- the reaction H2* → 2 H* on Ru(0001) precovered with 2.0 CH2CHCHCH2 per nm², 1.02 nm² cell: optB88-vdW//rev-vdW-DF2 (remark: the same calculation in rev-vdW-DF2 missed its lab check on clean surfaces' barriers; an adsorbed state may be short-lived) activation energy from the adsorbed reactant 0.05 eV